DFT results

Crystal; Space group; Method; Mean atomic volume [Å³ per atom]
CdInBr₂F; No. 11; r2SCAN+rVV10; 27.3